Mo_Si in β-silicon carbide (3C polytype, charge +1, spin 1/2, about D2d symmetry, nucleus: Mo with 4 C at 1.98 Å, part of the defect and with the most spin) was studied in HSE (remark: transition-metal guests' couplings missed their lab check; the orbital term is left out, and may be large), where its ⁹⁵Mo hyperfine A-tensor eigenvalue with the smallest absolute value equals 27.9 MHz, its ⁹⁵Mo hyperfine A-tensor eigenvalue with the middle absolute value equals 27.9 MHz, its ⁹⁵Mo principal hyperfine coupling constant of largest magnitude equals 111 MHz and its core-polarization contribution to the isotropic ⁹⁵Mo hyperfine constant equals 15.7 MHz. Mo_Ga in beta-gallia [C2/m] (charge +1, spin 1, on the Ga site with 6 O at a mean 2.00 Å, about C1 symmetry, nucleus: Mo with 6 O at 1.94 to 2.11 Å, part of the defect and with the most spin) was studied in HSE (remark: transition-metal guests' couplings missed their lab check; the orbital term is left out, and may be large), where its ⁹⁵Mo hyperfine A-tensor eigenvalue with the smallest absolute value equals 50.8 MHz, its ⁹⁵Mo hyperfine A-tensor eigenvalue with the middle absolute value equals 100 MHz, its ⁹⁵Mo principal hyperfine coupling constant of largest magnitude equals 101 MHz and its core-polarization contribution to the isotropic ⁹⁵Mo hyperfine constant equals 18.2 MHz.